Calculated properties

When a C atom (bonded to 3 H and N; one of 6 alike) of intact adsorbed SiH(NMe2)3 on clean β-Si3N4(0001) surface (coverage 0.67 per nm²) is calculated with r2SCAN on r2SCAN+rVV10 geometries (remark: the surface is metastable, as it has a lower form; at best metastable, as a reacted form is lower), the Bader charge of C (ground state) is 0.25 e, the Bader charge of C (with the core hole, counting its charge) is -0.80 e, the adsorbate's gain of Bader electrons with the core hole (which overstates the charge transfer) is 0.16 and the range of the initial-state C 1s shifts over the like atoms (highest less lowest) is 0.65 eV.

We ran RPBE//rev-vdW-DF2 on CH3CH2I* → CH3CHI* + H* on Mo(110) already carrying 8.9 × 10¹⁴ Cl adatoms/cm² (1.12 nm² cell) (remark: not checked against measurements; the layer rearranges into a higher form than its reference, and a lower one may exist) and found that its reaction energy (each species adsorbed separately) is 2.70 eV.

When gaseous CH3CHFCH3 (name: 2-fluoropropane) is calculated with G0W0@ωB97X-D3(BJ)//ωB97X-D3(BJ), the binding energy of occupied level 1 (counted from the highest, with levels of like energy grouped) is 12.3 eV, the binding energy of occupied level 2 (counted from the highest, with levels of like energy grouped) is 12.3 eV, the binding energy of occupied level 3 (counted from the highest, with levels of like energy grouped) is 13.8 eV, the binding energy of occupied level 4 (counted from the highest, with levels of like energy grouped) is 14.2 eV, the binding energy of occupied level 5 (counted from the highest, with levels of like energy grouped) is 14.4 eV and the binding energy of occupied level 6 (counted from the highest, with levels of like energy grouped) is 14.7 eV.

When CH3N(CH3)CH2CHNCH3 adsorbed on Al-terminated Ni2Al3(10-11) is calculated with rev-vdW-DF2 (remark: this method missed its lab check), the adsorption energy (negative if bound) is -3.04 eV and the formation energy (against CH4(g), NH3(g) and H2(g)) is 2.96 eV.

We ran RPBE//rev-vdW-DF2 on the reaction Rh(EtCp)(chd)* → Rh(cyclo[C(CHCH3)CHCHCHCH])(chd)* + H* on Rh(211) precovered with 7.3 CO per nm² (1.78 nm² cell, chd: 1,3-cyclohexadiene) (remark: it binds differently on the clean surface) and found that its energy of the transition state less that on the clean surface, both relative to the gas is 1.64 eV.

When a shorted FeCAP made of (001)-oriented Pca21 Hf0.5Zr0.5O2 and (100)-oriented, oxygen-terminated RuO2 electrodes (8 cation planes thick, ordered alloy, rutile RuO2 strained to fit the film, abrupt single-domain model, polarization counted from cubic fluorite, with 1/2 O removed and 1/2 F added for each outermost cation at its top interface) is calculated with r2SCAN+rVV10 (remark: not checked against measurements; an electrode reconstructed), the voltage on the top electrode that makes both polarities equally stable (to first order) is -0.46 V.

We ran rev-vdW-DF2 on the band of the symmetric N-C stretch of CH3 bonded to N (one mode per cell) at the reacting site before the step O-H* + (O)2Hf(C5H5)(NMe2)* → (O)3Hf(C5H5)* + HNMe2 (earlier: HfCp(NMe2)3 binds at O-H and loses NMe2 as HNMe2, then the grafted group loses NMe2 as HNMe2 to another O-H) on amorphous SiO2 with 4.1 OH per nm² (1.5 nm² cell) (remark: one small patch, and a learned potential made the glass) and found that its mean length of the stretching bonds is 1.459 Å.

When an N atom (in C12H30N4W; bonded to 2 C and W, and to Hf of the surface; N-C 1.47 Å, N-W 2.14 Å, N-surface Hf 2.43 Å) of reacted W(NtBu)2(NMe2)2 (turned into C12H31N4OW (with OH from the slab, on Hf and O)) on hydroxylated monoclinic HfO2 (-111) facet with 2.3 terminal OH and 2.3 μ-OH groups per nm² (coverage 0.57 per nm²) is calculated with r2SCAN+rVV10 (remark: other products may be lower), the height above the adsorbate-free surface's top heavy atom is 0.4 Å.

When an F atom (in F5Mo; bonded to Mo, and to Cu of the surface; F-Mo 2.04 Å, F-surface Cu 2.09 Å; one of 2 alike) of the adsorbed product of the step MoF6 → MoF5* + F* on bare Cu(111) (coverage 1.14 per nm²) is calculated with r2SCAN on r2SCAN+rVV10 geometries (remark: may be in another magnetic state; the product may have lower forms), the Bader charge of F (ground state) is -0.68 e, the Bader charge of F (with the core hole, counting its charge) is -0.04 e and the adsorbate's gain of Bader electrons with the core hole (which overstates the charge transfer) is 0.72.

When Sc/H co-substituted polar orthorhombic HfO2, Sc at 6.25% of the cation sublattice and H at 3.12% of the anion sublattice (stress-free, one quasi-random Hf30Sc2O62H2 cell) is calculated with r2SCAN (remark: not checked against measurements), the mean optical permittivity is 4.72.

When an O atom (bonded to 4 In; 2.91 Å from the defect) at interstitial H (charge -1; as H on metal; nearest metals In at 1.8 Å, In at 1.9 Å, Ga at 2.8 Å, In at 3.1 Å and In at 3.4 Å) in non-crystalline In-Ga oxide of metal composition In:Ga = 3:1 is calculated with r2SCAN (remark: not checked against measurements; a learned potential made the glass; usually not the lowest form at this charge; without the cell's charged background, about 0.2 eV higher per unit of positive charge; with the core hole its sign may differ), the initial-state O 1s binding-energy shift (relative to its element's mean in the defect-free film) is -0.25 eV and the initial-state O 1s binding-energy shift (relative to the same atom without the defect) is 0.04 eV.

We ran PBEsol ΔSCF on r2SCAN+rVV10 geometries on a Hf atom (in C6H17HfN2O; bonded to 2 N and O, and to 3 O of the surface) of the adsorbed product of the step O-Hf(NEtMe)3* + H2O → O-Hf(NEtMe)2(OH)* + HNEtMe (earlier: Hf(NEtMe)4 binds at O-H and loses NEtMe as HNEtMe) on hydroxylated monoclinic ZrO2(001), with 7.5 bridging OH per nm² (coverage 0.93 per nm²) (remark: not checked against measurements; the product may have lower forms; less sure for a transition metal in a compound) and found that its core-level Hf 4f7/2 binding-energy shift (relative to Hf bonded to 4 N in gaseous Hf(NEtMe)4) is 0.46 eV.

We ran r2SCAN+rVV10 on a Co atom (bonded to 5 C and Co, and to Ge of the surface) of intact adsorbed dicobalt hexacarbonyl tert-butylacetylene on bare Ge(100) p(2×2) surface with tilted dimers (coverage 0.78 per nm²) (remark: partly dissociated, with a bond stretched by over 18%) and found that its shortest bond length Co-C is 1.75 Å, its longest bond length Co-C is 2.24 Å, its bond length Co-Co is 2.49 Å, its bond length Co-Ge (to the surface) is 2.47 Å and its height above the adsorbate-free surface's top heavy atom is 2.0 Å.

We ran DLPNO-CCSD(T)/CBS//B3LYP-D4 plus ωB97M-V/SMD solvation on the aqueous cleavage of the Si-H bond of SiH(CH3)2-H (a cluster model of hydrogen-rich SiC or SiCO) by water (3 further explicit waters, in pure water, direct path with no adduct) (remark: this method missed its lab check) and found that its Gibbs energy barrier at 25 °C (largest rise from the reactants or any minimum reached first) is 164.2 kJ/mol and its log10 of the Eyring rate per bond in s⁻¹ (25 °C, in pure water) is -16.0.

We ran r2SCAN on an In atom (bonded to 5 O at 2.03 to 2.22 Å) in non-crystalline In-Zn oxide of metal composition In:Zn = 2:1 (defect-free, quenched sample 3) (remark: such values missed their lab check, which had only other elements; a learned potential made the glass) and found that its quadrupole coupling C_Q of ¹¹⁵In is 341 MHz and its field-gradient asymmetry η is 0.17.

We ran r2SCAN on single-layer NbOI2-type NbOClBr with Cl up and Br down (in a form with the cell's two metals shifted opposite ways, on its own relaxed lattice) (remark: not checked against measurements) and found that its energy relative to the polar form is 4.52 meV per 8-atom cell.

When substitutional N on the O site neighboring substitutional Si on the Y site in C-type yttrium(III) oxide (charge +2, C1 symmetry) is calculated with r2SCAN, the mean distance from Si to 3 O neighbours (for the defect's Si) is 1.677 Å, the bond length N-O (at the defect) is 1.601 Å and the net spin moment is 0 μB.

We ran HISS on an O vacancy with added N near the interface of Al2SiO5 on GaN(0001) (0.8 Å into the amorphous Al2SiO5 from interface 1, the Ga face, (0001), of GaN against Al2SiO5) (remark: one site in one model; the same calculation in HSE06 missed its lab check) and found that its transition level above valence band of GaN (+2/0) is 1.57 eV and its transition level above valence band of GaN (0/-1) is 2.65 eV.

When vacancy-assisted Fe migration in hafnium diboride (HfB2) (P6/mmm, #191) (on Hf's site, paired with a vacancy of Hf) is calculated with PBEsol on r2SCAN geometries (remark: not checked against measurements; an upper bound; activation energies built on it missed their lab check), the migration barrier (within the (001) plane) is 5.11 eV and the top of the highest hop in which the guest moves (above the lowest guest-vacancy pair) is 2.24 eV.

When the reaction Cu(dmap)2* → Cu(dmap)* + dmap* on Al-terminated θ-CuAl2(001) precovered with 15.9 Al per nm² (1.83 nm² cell, dmap: 1-dimethylamino-2-propoxide) is calculated with r2SCAN+rVV10//rev-vdW-DF2 (remark: the same calculation in rev-vdW-DF2 missed its lab check on clean surfaces' barriers; the surface itself rearranges; the clean surface was searched harder than the layer; it binds differently on the clean surface; the clean surface's value is doubtful), the energy of the transition state less that on the clean surface, both relative to the gas is 0.41 eV.

We ran HSE06 on a N interstitial in carbon (C) (Fd-3m, #227) (net spin 0 μB at charge +1 and 1 μB at charge 0) (remark: such energies were too low in their lab check) and found that its vertical emission energy if radiative (electron capture at charge +1) is 4.39 eV, its vertical photoionization energy (electron release from charge 0) is 4.68 eV, its vertical emission energy if radiative (hole capture at charge 0) is 0.62 eV and its vertical photoionization energy (hole release from charge +1) is 0.91 eV.

When a Ga atom (bonded to 5 O; 3.80 Å from the defect) at an O vacancy (charge 0; the missing O was bonded to 1 In and 3 Ga; nearest metals Ga at 1.5 Å, Ga at 2.0 Å, Ga at 2.4 Å, In at 2.5 Å and Ga at 3.2 Å) in amorphous indium gallium zinc oxide with an atomic ratio of In:Ga:Zn = 1:4:1 is calculated with r2SCAN (remark: such values missed their lab check; a learned potential made the glass), the quadrupole coupling C_Q of ⁷¹Ga is 28.4 MHz and the field-gradient asymmetry η is 0.26.

We ran r2SCAN on Al2S2Se monolayer, α-In2Se3 structure, sulfur-aluminum-selenium-aluminum-sulfur from the bottom (in a form with sixfold metals and the middle anion centred (AbCaB), on its own relaxed lattice) (remark: not checked against measurements) and found that its energy relative to the polar form is 95.24 meV per 5-atom cell.

When Re on Ti's site in TiSi2 (Fddd) (rich limits set by the pure elements or spontaneous vacancies, ignoring other compounds) is calculated with r2SCAN (remark: not checked against measurements), the solution energy (Ti-rich, Re from bulk Re) is 0.42 eV and the solution energy (Si-rich, Re from bulk Re) is -1.16 eV.